First-principles data

formula	space group	system	functional	remark	result
ZrTe2	P-3m1	-1% biaxial strain in the (0001) plane	DFT-LDA	without LO-TO splitting	ω$_{max}$(Γ) 227 1/cm
AlGa$_{2}$Sb$_{3}$	Imm2	-	WC	doubtful: the gap is so narrow that the bands may be crossed or inverted	theoretical band gap E$_{g}$ 0.11 eV